Calculated properties

Cs3Li2Pb2Cl13 (C2) | r²SCAN+rVV10 | density 3.77 g/cm³ | cohesive energy 3.08 eV/atom
Ni6Sn2GeSi (P-6m2) | PBEsol | density 8.52 g/cm³ | states at Fermi level 0.48 per eV per atom
rhombohedral ordered GeTe0.25S0.75 (R3) | r2SCAN | density 4.28 g/cm³ | energy above competing phases 90 meV/atom | cohesive energy 3.47 eV/atom
tetragonal La1 Pt3 (I4_1/amd) | r2SCAN | density 14.10 g/cm³ | energy above competing phases -5 meV/atom | cohesive energy 6.27 eV/atom | states at Fermi level 0.63 per eV per atom
α-Ga2O3 (R-3c) | r2SCAN | density 6.46 g/cm³ | energy above competing phases 18 meV/atom | cohesive energy 4.91 eV/atom; vs experimental value: density 6.48 g/cm³ (α, 293 K); Ga2O3 (C2/m): cohesive energy 4.94 eV per atom (heats of formation)
cubic Mn4 Ni5 Sb4 (P-43m) | r2SCAN | density 7.95 g/cm³ | energy above competing phases 47 meV/atom | cohesive energy 3.87 eV/atom | states at Fermi level 0.54 per eV per atom
BaNdAgS3 (Cmcm) | r²SCAN+rVV10 | density 5.34 g/cm³ | energy above competing phases -21 meV/atom
BaZrF6 (R-3) | r2SCAN | density 4.78 g/cm³ | energy above competing phases 37 meV/atom | cohesive energy 5.76 eV/atom
triclinic B8 Bi2 O15 (P-1) | r2SCAN | density 4.11 g/cm³ | energy above competing phases 10 meV/atom | cohesive energy 6.21 eV/atom
triclinic F8 Sb1 Tl1 (P-1) | r²SCAN+rVV10 | density 5.91 g/cm³ | energy above competing phases 18 meV/atom | cohesive energy 3.51 eV/atom
tetragonal Ba1 Os2 P1 Si1 (I4mm) | PBE | density 9.43 g/cm³ | energy above competing phases 47 meV/atom | cohesive energy 5.88 eV/atom | states at Fermi level 0.45 per eV per atom
delafossite CuTaN2 (R-3m) | r²SCAN+rVV10 | density 9.21 g/cm³ | energy above competing phases 145 meV/atom | cohesive energy 6.25 eV/atom
Ba3BiBO3 (P-421m) | r²SCAN+rVV10 | density 5.75 g/cm³ | energy above competing phases 44 meV/atom | cohesive energy 5.49 eV/atom
rhombohedral Cs1 H6 K1 Si2 (R-3m) | PBE | density 1.79 g/cm³ | energy above competing phases 17 meV/atom | cohesive energy 2.56 eV/atom
monoclinic B1 Ba1 Na1 O3 (C2/m) | r2SCAN | density 4.50 g/cm³ | cohesive energy 5.71 eV/atom
tetragonal P1 Ru2 Si1 Th1 (P4/mmm) | r2SCAN | density 9.69 g/cm³ | energy above competing phases 10 meV/atom | cohesive energy 6.38 eV/atom | states at Fermi level 0.44 per eV per atom